First-principles data

NH₂* on I-precovered Mo(321), 6.3 I nm⁻², 1.11 nm² of surface per periodic cell
functional: rev-vdW-DF2
d_min(N–Mo), adsorbate N to surface Mo: 2.11 Å
d_max(N-H) within the adsorbate: 1.03 Å